Simulation summary

We ran rev-vdW-DF2 on Ni(CH2CHCH2)Cp adsorbed on Ni/Si-terminated NiSi(111) precovered with 1.9 (Cp) per nm² (periodic surface cell of 1.54 square nanometres) and found that its closest Ni(ads)–Si(surf) contact is 2.31 Å, its closest C(ads)–Si(surf) contact is 1.94 Å, its d_max(Ni-C) within the adsorbate is 2.25 Å and its longest C-C bond length in the adsorbate is 1.50 Å. We ran rev-vdW-DF2 on NiCl adsorbed on a silicon-terminated NiSi2(111) slab precovered with 8.7 chlorine atoms per nm² (periodic surface cell of 1.15 square nanometres) (remark: the surface itself rearranges; the layer rearranges into a higher form than its reference, and a lower one may exist) and found that its closest Ni(ads)–Si(surf) contact is 2.16 Å, its shortest Ni_ads–Ni_surf distance is 2.44 Å, its closest Cl(ads)–Si(surf) contact is 2.17 Å and its length of the Ni–Cl bond in the adsorbed state is 2.45 Å.